DFT results

Si2Sn in #191 | SevenNet-0 (machine-learned potential) (remark: doubtful: it relaxed to a cell whose proportions differ from the given one's by over 8%) | volume 21 Å^3/atom
BiNbO6Pb2 in #38 | SevenNet-0+D3(BJ) (machine-learned potential) | volume 17 Å^3/atom